dissociative electron attachment to gas-phase GaH$_{3}$(NH$_{3}$) producing GaH$_{3}$⁻ and NH$_{3}$; PBE0-D3(BJ)//ωB97X-D3(BJ) (remark: not checked against measurements); thermochemical threshold energy at 0 K: 0.49 eV
the gas-phase ion-pair formation e⁻ + TeOBr → TeBr⁺ + O⁻ + e⁻; B2GP-PLYP-D3(BJ)//ωB97X-D3(BJ) (remark: not checked against measurements); thermochemical threshold energy at 0 K: 10.72 eV